Simulation summary

We ran PBE0-D3(BJ) on gaseous Ir(hfac)(C2H4)2 (hfac: hexafluoroacetylacetonato) and found that its permanent electric dipole moment is 1.23 D, its orbital energy of the HOMO is -6.44 eV, its computed HOMO–LUMO gap is 3.53 eV, its ZPE is 467.5 kJ mol⁻¹, its standard molar entropy at 298 K is 574 J/(mol K) and its harmonic frequency of the mode with the highest IR intensity is 1241 1/cm.

When CH2CHCHCH2* → CH2CHCHCH* + H* on Ru(0001) is calculated with harmonic transition-state theory on r²SCAN+rVV10//rev-vdW-DF2 (remark: the same calculation in rev-vdW-DF2 missed its lab check on barriers), the base-10 logarithm of the forward reaction rate constant in s⁻¹ at 200 °C is 10.2, the base-10 logarithm of the forward reaction rate constant in s⁻¹ at 300 °C is 10.7, the base-10 logarithm of the forward reaction rate constant in s⁻¹ at 400 °C is 11.1, the base-10 logarithm of the per-site reverse rate constant in s⁻¹ at 300 °C and unit coverages is 6.9 and the base-10 logarithm of the reactive sticking coefficient at 300 °C is 0.0.

When a Ga atom (neighbours O at 1.87, 1.87 and 1.87 Å; nearest metal Ga at 2.75 Å; 4.92 Å from the defect) with the most spin in its sphere at an O vacancy (charge +1; the missing O was bonded to 3 Ga; nearest metals Ga at 1.5 Å, Ga at 2.2 Å, Ga at 2.6 Å, Zn at 3.3 Å and Ga at 3.3 Å) in a-GaZnO (Ga:Zn = 2:1) is calculated with LAK on r²SCAN geometries (remark: not checked against measurements; a learned potential made the glass; the isotropic part lacks core polarization; this form is never the stable one in HSE06), the ⁶⁹Ga isotropic HFC constant is 1557 MHz, the principal ⁶⁹Ga hyperfine coupling constant of smallest magnitude is 1490 MHz, the intermediate-magnitude ⁶⁹Ga A-tensor principal component is 1490 MHz and the ⁶⁹Ga hyperfine principal value (largest in magnitude) is 1690 MHz.

We ran RPBE-D3//r²SCAN+rVV10 on a substrate-free MoS2 monolayer with sulfur vacancies on 1/16 of its top-face S sites and adsorbed Cl2 (adsorbed as the whole molecule, 0.72 per square nanometre) (remark: not checked against measurements; at best metastable, as a reacted form is lower in r2SCAN+rVV10) and found that its energy of adsorption, negative when adsorption is favorable is -0.23 eV.

When one Kr atom on free-standing monolayer h-BN with a triangular nine-atom hole (six B and three N) whose 9 rim atoms each carry one H (at the transition state for permeation) is calculated with r²SCAN+rVV10, the sheet distortion energy ΔE_dist is 0.10 eV and the total spin magnetic moment is 0.00 μ_B.

When an In atom (neighbours O at 2.05, 2.09, 2.12, 2.18 and 2.19 Å; nearest metal In at 3.08 Å; 2.38 Å from the defect) at an O vacancy (charge +2; the missing O was bonded to 2 In, 1 Ga and 1 Zn; nearest metals In at 2.4 Å, In at 2.5 Å, Zn at 2.5 Å, Ga at 2.9 Å and Ga at 3.4 Å) in amorphous InGaZnO4 quenched at 3 K/ps is calculated with HSE06 ΔSCF on r²SCAN geometries (remark: not checked against measurements; a learned potential made the glass; without the cell's charged background, about 0.2 eV higher per unit of positive charge), the XPS chemical shift ΔE_b of the In 3d level relative to its mean in the defect-free film is 0.43 eV.

We ran transition-state theory on optB88-vdW//r²SCAN+rVV10 on butylsilane adsorbed on clean Cu(111) (cell footprint 0.88 nm²) (remark: not checked against measurements) and found that its log10 of the molecular desorption rate constant in s⁻¹ at 150 °C is 12.3.

We ran rev-vdW-DF2//r²SCAN+rVV10 on the reaction [C6H5N]H* + Hf(NMe2)4 → [C6H5N]Hf(NMe2)3* + HNMe2 (Hf(NMe2)4 = tetrakis(dimethylamido)hafnium) at a full inhibitor layer of aniline (bound by aniline + OH* → C6H6N* + H2O; 2.7 per nm²) on amorphous TiO2 with 4.1 OH/nm² (cell footprint 1.46 nm²) (remark: not checked against measurements; one patch of a glass that a learned potential made) and found that its transition-state energy relative to the separated reactants is -0.28 eV, its activation energy from the adsorbed state is 1.64 eV, its reaction energy to the adsorbed products, relative to the separated reactants is -1.25 eV and its reaction energy including product desorption, relative to the separated reactants is -0.67 eV.

When a freestanding ZrO2 membrane with (-111) faces and 10 cation layers, derived from the monoclinic P21/c polymorph (adsorbate-free) is calculated with r²SCAN+rVV10 (remark: not checked against measurements), the surface energy σ (mean of both faces) is 1.4 J m-2, the total energy relative to the bulk m-phase (P21/c) is 188.4 meV per cation and the absolute vacuum-level difference between the two surfaces is 0.00 eV.

We ran rev-vdW-DF2//r²SCAN+rVV10 on the reaction Ru(EtCp)2 → Ru(EtCp)* + EtCp* (Ru(EtCp)2 = bis(ethylcyclopentadienyl)ruthenium) on clean Co(0001) (cell footprint 0.84 nm²) (remark: not checked against measurements) and found that its energy change from isolated reactants to adsorbed products, surface annealed is -1.90 eV.

When CH4 on hydroxyl-covered β-Ga2O3(010), terminal OH density 5.8 nm⁻², bridging OH density 5.8 nm⁻² (adsorbed as the whole molecule, 0.73 per square nanometre) is calculated with r²SCAN+rVV10 (remark: not checked against measurements), the energy of adsorption, negative when adsorption is favorable is -0.25 eV.

When the reaction SiHN(CH3)2* → N(CH3)2* + SiH* on Si-terminated tetragonal WSi2(112) is calculated with optB88-vdW//rev-vdW-DF2 (remark: not checked against measurements; the surface itself rearranges), the ΔE_r (each adsorbed species calculated separately) is -0.14 eV.